DFT results

Formula & Space group & System & Method & Formation energy [eV] \\
\hline
Rb2CdO2 & I4/mmm, no. 139 & neutral missing Cd atom (v_{Cd}), Cd-rich chemical potentials & r²SCAN & 2.7 \\
K12BaY13BiS25 & P1, no. 1 & neutral missing S atom (v_{S}), S-rich chemical potentials & r²SCAN & 4.7 \\
Fe3AlSi2 & P4/mmm & neutral Fe vacancy, Fe-rich & r²SCAN & 1.2 \\
Cs2HgSe & Fm-3m, no. 225 & neutral missing Se atom (v_{Se}), Se-rich chemical potentials & r2SCAN+rVV10 & 3.7 \\
Hf15TiO9N15 & R3 & neutral N vacancy, N-rich & r²SCAN & 4.2 \\
ScAl & Pbam & neutral Sc vacancy, Sc-rich & r²SCAN & 1.9 \\
Sr6YPd17 & R3m, no. 160 & neutral missing Pd atom (v_{Pd}), Pd-rich chemical potentials & r²SCAN & 0.2 \\
MgScAlSe4 & Imma & neutral Se vacancy, Se-rich & r²SCAN & 2.8 \\
Sr3Ag2As3 & Cmcm, no. 63 & neutral missing Sr atom (v_{Sr}), Sr-rich chemical potentials & r²SCAN & 4.9 \\
Mn3TiN4 & I-42m, no. 121 & neutral missing N atom (v_{N}), N-rich chemical potentials & r²SCAN & 2.2 \\
Sr6Cd2As2S5 & R-3m, no. 166 & neutral missing S atom (v_{S}), S-rich chemical potentials & r2SCAN+rVV10 & 5.4 \\
Mg3AsN & Cmcm, no. 63 & neutral missing N atom (v_{N}), N-rich chemical potentials & r²SCAN & 2.8 \\
CaNd2Os3Si9 & I4mm, no. 107 & neutral missing Nd atom (v_{Nd}), Nd-rich chemical potentials & r²SCAN & 5.1 \\
Hf2Al & P6_3/mmc, no. 194 & neutral missing Hf atom (v_{Hf}), Hf-rich chemical potentials & r²SCAN & 2.3 \\
HfZrC & F-43m & neutral C vacancy, C-rich & r²SCAN & 3.5 \\
Sr3CuAsTe2 & P6_3/mmc, no. 194 & neutral missing Te atom (v_{Te}), Te-rich chemical potentials & r2SCAN+rVV10 & 4.3 \\
SrMgMo6S8 & P1, no. 1 & neutral missing S atom (v_{S}), S-rich chemical potentials & r2SCAN+rVV10 & 3.5 \\
Cs4BeGa3Ti3O12(AsO4) & P1, no. 1 & neutral missing O atom (v_{O}), O-rich chemical potentials & HSE06 & 2.1 \\
Cu8WMo3Te16 & P-4m2, no. 115 & neutral missing Cu atom (v_{Cu}), Cu-rich chemical potentials & r2SCAN+rVV10 & 1.1 \\
CuAlSn2P4 & I-4, no. 82 & neutral missing Cu atom (v_{Cu}), Cu-rich chemical potentials & r²SCAN & 1.6 \\
Ti6PdZn & Pm-3 & neutral Ti vacancy, Ti-rich & r2SCAN+rVV10 & 2.2 \\
MgFe2Ir4Al & P4/mmm, no. 123 & neutral missing Fe atom (v_{Fe}), Fe-rich chemical potentials & r²SCAN & 2.8 \\
Li2Mo3Se4 & P-1, no. 2 & neutral missing Se atom (v_{Se}), Se-rich chemical potentials & r²SCAN & 3.4 \\
Hf3Pt3In2Sb & Imm2, no. 44 & neutral missing In atom (v_{In}), In-rich chemical potentials & r²SCAN & 3.0 \\
HfNbN2 & R-3m, no. 166 & neutral missing N atom (v_{N}), N-rich chemical potentials & PBEsol & 2.7 \\
Si9O4N6 & Cm, no. 8 & neutral missing N atom (v_{N}), N-rich chemical potentials & r²SCAN & 5.6 \\
CuRh2O4 & I41/amd & neutral O vacancy, O-rich & r²SCAN & 2.9 \\
Zr36Cd18N19 & P3m1 & neutral N vacancy, N-rich & r²SCAN & 0.7 \\
K12Hg2AsTe5 & R-3m & neutral Te vacancy, Te-rich & r2SCAN+rVV10 & 3.9 \\
Sr3CoN3 & P6_3/m, no. 176 & neutral missing N atom (v_{N}), N-rich chemical potentials & r²SCAN & 1.5 \\
HgCd2ZnO4 & Pc & neutral Cd vacancy, Cd-rich & r²SCAN & 5.0 \\
ScH2I & P2_1/c, no. 14 & neutral missing Sc atom (v_{Sc}), Sc-rich chemical potentials & r²SCAN & 5.2 \\